When an Ag-on-C substitution in 3C-SiC (net charge +3 e) is calculated with DFT (PBEsol) (remark: from a small supercell, whose images affect the defect strongly), the separation between the silver atom and each of its 4 nearest silicon atoms is 2.31 Å and the stretching force constant between silver and each of its 4 nearest silicon atoms is 10.2 eV/Å². We ran HSE06 hybrid DFT on interstitial Ag in diamond cubic Si (Fd-3m) (charge +1) and found that its separation between the silver atom and each of its 4 nearest silicon atoms is 2.49 Å, its stretching force constant between silver and each of its 4 nearest silicon atoms is 4.8 eV/Å², its d(Ag–Si) for the 5th–10th nearest Si atoms is 2.77 Å and its radial spring constant between silver and the 5th to 10th closest silicon atoms is 1.9 eV/Å².